DFT results

AlCu3 (Pmmn), no deviation from stoichiometry, axial ratio b/a greater than 1; r²SCAN + transition-state theory with r²SCAN vibrations (remark: this method missed its lab check on diffusion in compounds; leaves out a mechanism that could be faster; a lower path may exist); local Arrhenius slope −kB ∂ln D/∂(1/T) at 300 °C for net-transport, non-tracer D of Al along c 2.24 eV; log10 of the mass-transport (non-tracer) diffusion coefficient of Al along the c axis in cm²/s at 100 °C -31.8; log10 of the mass-transport (non-tracer) diffusion coefficient of Al along the c axis in cm²/s at 300 °C -21.2; log10 of the mass-transport (non-tracer) diffusion coefficient of Al along the c axis in cm²/s at 400 °C -18.3; frequency factor D0 for net transport of aluminum along c, as distinct from tracer diffusion 0.03 cm²/s; c-axis diffusion activation volume of Al for net transport, not tracer diffusion 0.91 atomic volumes
Cu2Al3 (P-3m1), stoichiometric crystal; r²SCAN + transition-state theory with r²SCAN vibrations (remark: this method missed its lab check on diffusion in compounds; a lower path may exist); local Arrhenius slope −kB ∂ln D/∂(1/T) at 300 °C for net-transport, non-tracer D of Al along c 1.29 eV; log10 of the mass-transport (non-tracer) diffusion coefficient of Al along the c axis in cm²/s at 100 °C -19.3; log10 of the mass-transport (non-tracer) diffusion coefficient of Al along the c axis in cm²/s at 300 °C -13.2; log10 of the mass-transport (non-tracer) diffusion coefficient of Al along the c axis in cm²/s at 400 °C -11.6; frequency factor D0 for net transport of aluminum along c, as distinct from tracer diffusion 0.01 cm²/s; c-axis diffusion activation volume of Al for net transport, not tracer diffusion 0.91 atomic volumes
Re2Al (I4/mmm), stoichiometric crystal; RPBE + transition-state theory with r²SCAN vibrations (remark: the same calculation in r2SCAN missed its lab check on diffusion in compounds; a lower path may exist); local Arrhenius slope −kB ∂ln D/∂(1/T) at 300 °C for net-transport, non-tracer D of Al along c 6.92 eV; log10 of the mass-transport (non-tracer) diffusion coefficient of Al along the c axis in cm²/s at 100 °C -91.2; log10 of the mass-transport (non-tracer) diffusion coefficient of Al along the c axis in cm²/s at 300 °C -58.6; log10 of the mass-transport (non-tracer) diffusion coefficient of Al along the c axis in cm²/s at 400 °C -49.6
NiAl3 (Pnma), 0.2 at% Ni above stoichiometry; r²SCAN + transition-state theory with r²SCAN vibrations (remark: this method missed its lab check on diffusion in compounds; leaves out a mechanism that could be faster; a lower path may exist); Arrhenius activation energy of the b-axis net-transport diffusion coefficient (not the tracer one) of Al at 300 °C 1.81 eV; log10 of the mass-transport (non-tracer) diffusion coefficient of Al along the b axis in cm²/s at 100 °C -26.5; log10 of the mass-transport (non-tracer) diffusion coefficient of Al along the b axis in cm²/s at 300 °C -18.0; log10 of the mass-transport (non-tracer) diffusion coefficient of Al along the b axis in cm²/s at 400 °C -15.7; pre-exponential factor of the net-transport (non-tracer) diffusion coefficient of Al along the b axis 0.007 cm²/s; activation volume ΔV* of the net-transport diffusion coefficient of Al along b (not the tracer coefficient) 1.05 atomic volumes
Al3Y (P63/mmc), stoichiometric crystal; r²SCAN + transition-state theory with r²SCAN vibrations (remark: this method missed its lab check on diffusion in compounds; a lower path may exist); local Arrhenius slope −kB ∂ln D/∂(1/T) at 300 °C for net-transport, non-tracer D of Al along c 2.53 eV; log10 of the mass-transport (non-tracer) diffusion coefficient of Al along the c axis in cm²/s at 100 °C -34.9; log10 of the mass-transport (non-tracer) diffusion coefficient of Al along the c axis in cm²/s at 300 °C -23.0; log10 of the mass-transport (non-tracer) diffusion coefficient of Al along the c axis in cm²/s at 400 °C -19.6; frequency factor D0 for net transport of aluminum along c, as distinct from tracer diffusion 0.2 cm²/s; c-axis diffusion activation volume of Al for net transport, not tracer diffusion 0.79 atomic volumes
AlHf (Cmcm), 0.2 at% Al above stoichiometry; r²SCAN + transition-state theory with r²SCAN vibrations (remark: this method missed its lab check on diffusion in compounds; a lower path may exist); local Arrhenius slope −kB ∂ln D/∂(1/T) at 300 °C for net-transport, non-tracer D of Al along c 3.99 eV; log10 of the mass-transport (non-tracer) diffusion coefficient of Al along the c axis in cm²/s at 100 °C -53.4; log10 of the mass-transport (non-tracer) diffusion coefficient of Al along the c axis in cm²/s at 300 °C -34.6; log10 of the mass-transport (non-tracer) diffusion coefficient of Al along the c axis in cm²/s at 400 °C -29.4; frequency factor D0 for net transport of aluminum along c, as distinct from tracer diffusion 3 cm²/s; c-axis diffusion activation volume of Al for net transport, not tracer diffusion 0.75 atomic volumes
CaAl4 (I4/mmm), stoichiometric compound; r²SCAN + transition-state theory with r²SCAN vibrations (remark: this method missed its lab check on diffusion in compounds; a lower path may exist); Ea(Al, ⊥ c, 300 °C) for net transport, non-tracer 0.81 eV; log10 of the mass-transport (not tracer) diffusion coefficient of Al in cm²/s at 100 °C in the basal plane -14.6; log10 of the mass-transport (not tracer) diffusion coefficient of Al in cm²/s at 300 °C in the basal plane -10.8; log10 of the mass-transport (not tracer) diffusion coefficient of Al in cm²/s at 400 °C in the basal plane -9.7; in-plane (basal) D0 for net mass transport of Al, non-tracer 0.0002 cm²/s; Va of basal-plane D_Al (net-transport diffusivity, not tracer) 0.12 atomic volumes
MoAl5 (R-3c), 0.2 at% Al above stoichiometry; RPBE + transition-state theory with r²SCAN vibrations (remark: the same calculation in r2SCAN missed its lab check on diffusion in compounds; a lower path may exist); local Arrhenius slope −kB ∂ln D/∂(1/T) at 300 °C for net-transport, non-tracer D of Al along c 1.51 eV; log10 of the mass-transport (non-tracer) diffusion coefficient of Al along the c axis in cm²/s at 100 °C -21.6; log10 of the mass-transport (non-tracer) diffusion coefficient of Al along the c axis in cm²/s at 300 °C -14.5; log10 of the mass-transport (non-tracer) diffusion coefficient of Al along the c axis in cm²/s at 400 °C -12.5